First-principles data

| Formula | Case | Theory | Remark | Work of separation for cohesive failure in the NiSi, leaving its interfacial layer bonded to the other side [J m⁻²] |
|---|---|---|---|---|
| coincidence interface of Pnma NiSi(010) with Ta-terminated WC-type TaN(0001) | coincidence-site match of 5:19 surface cells, θ = 7.4°, TaN strain 3.5%, -3% | r²SCAN+rVV10 | not checked against measurements; an idealized interface; the partner is strained, as a thick film wouldn't be; a lower structure may exist | 3.64 |